First-principles data

Task: estimate the rev-vdW-DF2 result for the formation of 2 H* from surface-bound H2 on the (211) facet of Ir with 2.2 Cp rings per nm² already adsorbed (surface cell area 1.82 nm²) (remark: the saddle is mainly another motion than the bond's breaking).
Answer: H–H distance at the transition state (breaking bond) 0.78 Å, magnitude of the imaginary frequency at the transition state in the rigid-slab approximation 274 cm-1, net adsorbate charge at the transition state from Bader analysis -0.02 e and ΔZPE‡ (forward) -0.01 eV